alpha-quartz SiO2 (space group P3221), C on O's site, in its lowest form at each charge by HSE06 (remark: not checked against measurements) -> slope of the formation energy with tensile biaxial strain in the (001) plane (charge -2, Fermi level at the valence band top) -10 meV/%, slope of the formation energy with tensile strain under uniaxial stress along [100] (charge -2, Fermi level at the valence band top, minimum over orientations) -28 meV/%, slope of the formation energy with tensile strain under uniaxial stress along [100] (charge -2, Fermi level at the valence band top, maximum over orientations) 14 meV/%
monoclinic Ga$_{2}$O$_{3}$, Li–N defect pair (Li$_{Ga}$–N$_{O}$), lowest formation energy configuration for each q by HSE06 (remark: the supercell may bias an open shell's anisotropy; not checked against measurements) -> slope of the formation energy with tensile biaxial strain in the (001) plane (charge +2, Fermi level at the valence band top) -145 meV/%, slope of the formation energy with tensile strain under uniaxial stress along [100] (charge +2, Fermi level at the valence band top) -63 meV/%
rutile GeO$_{2}$, Zn substitutional on Ge (Zn$_{Ge}$), lowest formation energy configuration for each q by HSEsol (remark: the supercell may bias an open shell's anisotropy; not checked against measurements) -> slope of the formation energy with tensile biaxial strain in the (001) plane (charge 0) -160 meV/%, slope of the formation energy with tensile strain under uniaxial stress along [100] (charge 0) -42 meV/%
MgO (space group Fm-3m), Pd on Mg's site, in its lowest form at each charge by DD-r2SCAN (remark: the supercell may bias an open shell's anisotropy; not checked against measurements) -> slope of the formation energy with tensile biaxial strain in the (001) plane (charge 0) -89 meV/%, slope of the formation energy with tensile strain under uniaxial stress along [110] (charge 0) -42 meV/%
InGaZnO$_{4}$ (space group No. 10), N–F defect pair (N$_{O}$–F$_{i}$), cation-ordered cell, minimum-energy defect configuration for every charge state by DD-r2SCAN (remark: the pair may not be bound; the supercell may bias an open shell's anisotropy; not checked against measurements) -> slope of the formation energy with tensile biaxial strain in the (001) plane (charge -1, Fermi level at the valence band top) -198 meV/%, slope of the formation energy with tensile strain under uniaxial stress along [100] (charge -1, Fermi level at the valence band top) -34 meV/%
monoclinic HfO$_{2}$, vacant Hf site (Va$_{Hf}$), lowest formation energy configuration for each q by HSE06 (remark: a doubtful state; not checked against measurements) -> slope of the formation energy with tensile biaxial strain in the (001) plane (charge -4, Fermi level at the valence band top) -297 meV/%, slope of the formation energy with tensile strain under uniaxial stress along [100] (charge -4, Fermi level at the valence band top) -201 meV/%
HfZrO4 (space group Pc), Mn on Hf's site, an ordered alloy, in its lowest form at each charge by DD-r2SCAN (remark: the supercell may bias an open shell's anisotropy; not checked against measurements) -> slope of the formation energy with tensile biaxial strain in the (001) plane (charge -1, Fermi level at the valence band top) 83 meV/%, slope of the formation energy with tensile strain under uniaxial stress along [100] (charge -1, Fermi level at the valence band top) 28 meV/%
α-Al2O3 (space group R-3c), interstitial Cu, in its lowest form at each charge by HSE06 (remark: the supercell may bias an open shell's anisotropy; not checked against measurements) -> slope of the formation energy with tensile biaxial strain in the (001) plane (charge +3, Fermi level at the valence band top) 65 meV/%, slope of the formation energy with tensile strain under uniaxial stress along [100] (charge +3, Fermi level at the valence band top) 23 meV/%